Computed values

* hydroxylated m-ZrO<sub>2</sub>(-111) at a bridging OH coverage of 4.5 nm⁻², C atom (in C3H9Si; bonded to 3 H and Si; one of 3 alike) of the adsorbed product of the step O-H* + SiMe3(NMe2) → O-SiMe3* + HNMe2, adsorbed at an areal density of 0.75/nm²: HSE06 ΔSCF on r2SCAN+rVV10 geometries (remark: its lab check passed, but had no case like this; the product may have lower forms) core-level C 1s binding energy (from the vacuum level of the adsorbate-free surface, calibrated to one measured line) 288.95 eV
* MoF<sub>4</sub>⁺ + OH + 2e⁻ channel in electron ionization of gas-phase MoF<sub>4</sub>(OH): r2SCAN-D4//ωB97X-D3(BJ) (remark: not checked against measurements) thermochemical threshold energy at 0 K 12.79 eV
* AlCl3/TiN(100), clean surface, adsorbed without dissociation, 0.86/nm²: r2SCAN+rVV10 deformation energy of the surface 0.46 eV, deformation energy of the adsorbate 0.93 eV, interaction energy of the deformed adsorbate and surface -4.40 eV, nonlocal dispersion term of the adsorption energy -0.48 eV, zero-point energy change on adsorption 0.04 eV, highest harmonic wavenumber of the adsorbate 684 cm-1
* free-standing 2H-MoTe<sub>2</sub> monolayer with an adsorbed Pd atom: rev-vdW-DF2 (remark: not checked against measurements) binding energy of the free neutral atom to the sheet (positive if bound) 2.53 eV
* tetragonal perovskite TiPbO<sub>3</sub>, Sb substitutional on Ti (SbTi): HSE06 distance from the Sb atom to its nearest neighbour, O (charge +1) 1.91 Å, displacement of the Sb atom from the lattice site (charge +1) 0.23 Å, distance from the Sb atom to its nearest neighbour, O (charge -1) 2.02 Å, displacement of the Sb atom from the lattice site (charge -1) 0.12 Å
* amorphous Si<sub>36</sub>N<sub>22</sub>C<sub>28</sub>H<sub>54</sub> (SiCN:H, [H] = 39 at.%), reaction Si-H + HF → Si-F + H2 of one molecule with one Si-H bond, one representative 1.49 Å bond, attacked Si coordinated by 1 H and 3 C, leaving H by 1 Si: PBE0-D3(BJ) on r2SCAN+rVV10 geometries (remark: not checked against measurements; the glass is a bond-switching model) energy of the molecule beside the bond before it reacts (relative to the free gas and the empty glass) -0.34 eV
* a-InGaZnO<sub>4</sub> obtained at a quenching rate of 270 K ps⁻¹, 24 Zn atoms, undefected host, quenched structure no. 2: r2SCAN with semicore states (remark: such values missed their lab check; a learned potential made the glass) mean size of the quadrupole coupling C_Q of ⁶⁷Zn (over all) 27.1 MHz, mean size of the quadrupole coupling C_Q of ⁶⁷Zn (over the 19 bonded to 4 O) 25.1 MHz, mean size of the quadrupole coupling C_Q of ⁶⁷Zn (over the 3 bonded to 5 O) 22.9 MHz
* LuCu2Si2 [I4/mmm], r2SCAN structure: HSE06 ballistic conductance per area (across the (001) plane) 0.380 ×10¹⁵ S/m², ballistic conductance per area (across the (100) plane) 0.419 ×10¹⁵ S/m², ballistic conductance per area (across the (110) plane) 0.402 ×10¹⁵ S/m², ballistic conductance per area (across the (101) plane) 0.417 ×10¹⁵ S/m², ballistic conductance per area (across the (111) plane) 0.402 ×10¹⁵ S/m²